First-principles data

Task: estimate the rev-vdW-DF2 result for CO adsorbed on Ru(0001).
Answer: shortest bond from adsorbate C to surface Ru 1.89 Å and C-O bond length within the adsorbate 1.16 Å